We ran ωB97X-D3(BJ) on the homogeneous gas reaction Sn(CH3)4 + SiCl2 → Sn(SiCl2CH3)(CH3)3 (bond insertion) and found that its molar reaction entropy ΔrS at T = 298 K and p = 1 bar is -153.2 J/(mol K) and its zero-point energy difference (products minus reactants) is 7.9 kJ mol⁻¹.
We ran r2SCAN+rVV10//rev-vdW-DF2 on the elementary step N2O(ad) → N2(ad) + O(ad) on acac-modified Mo(110) (ligand density 2.3 nm⁻²) (1.75 nm² cell, acac: acetylacetonate) (remark: not checked against measurements; the layer rearranges into a higher form than its reference, and a lower one may exist; an adsorbed state may be short-lived; it may split as it lands; the layer has a lower arrangement that the search missed) and found that its ΔE_rxn (species adsorbed separately) is -3.34 eV.
We ran DFT (r2SCAN) on C migration by the interstitial mechanism in Ta5N6 (space group P63/mcm) (at rest C takes a site of N and pushes that atom out, at the highest saddle for diffusion within the (001) plane, C next to 2 N and 3 Ta) (remark: the real crystal is probably full of vacancies, unlike this ideal one) and found that its net Bader charge of carbon is -0.96 e and its carbon atomic volume V from Bader partitioning is 8.4 Å^3.
We ran r2SCAN+rVV10 on a free-standing (001) film of 6 cation layers cut from monoclinic (P21/c) ZrO2 (2×1 cell, bare, doped with 1 Ce for Zr per 54 Å² cell, dopants in the middle layers) (remark: not checked against measurements) and found that its avg. effective CN of Ce is 6.7, its mean distance from Ce to its bonded neighbours is 2.285 Å, its average Bader effective charge of Ce is 2.39 e and its average change in the vectors between bonded atoms far from any dopant is 0.07 Å.
When substitutional tantalum on the titanium site in rutile titanium dioxide (charge 0, spin 1/2, about C2v symmetry, nucleus: O with 3 Ti at 1.86 to 2.03 Å, 2.03 Å from the atom with the most spin, mean of 2 alike, the higher in isotropic coupling's size of 2 such) is calculated with DD-PBE0 on HSE06 geometries (remark: the defect's images may have set the spin's place; the sign means little, as η is near 1), the electric quadrupole interaction constant eQV_zz/h of O-17 is 1.14 MHz.
When an O atom (bonded to 1 In and 2 Zn at 1.90 to 2.07 Å) in amorphous In-Ga-Zn oxide (In:Ga:Zn = 2:3:1) (defect-free, quenched sample 8) is calculated with HSE06 on r2SCAN geometries (remark: such values missed their lab check; a learned potential made the glass), the nuclear quadrupole coupling constant C_Q of ¹⁷O is 5.89 MHz.
We ran hybrid DFT (HSE06) on a pair made of substitutional silicon on the gallium site and substitutional iron on the gallium site in β-gallium(III) oxide (in its lowest form at each charge) (remark: not checked against measurements) and found that its relaxation volume ΔV_rel of the 0 charge state is 0.2 Å^3.
When substitutional indium (In_Al) near the interface in an amorphous Al2O3-on-InGa3Zn2O8 stack, both layers amorphous (2.3 Å into the amorphous Al2O3 from interface 2, at a site bonded to 4 O) is calculated with hybrid DFT (HSE06) (remark: one site in one model; shallow levels aren't counted), the preferred charge state for a Fermi level at the valence band top of amorphous InGa3Zn2O8 is 2 e and the equilibrium charge state at EF = EC in a-InGa3Zn2O8 is 0.00 e.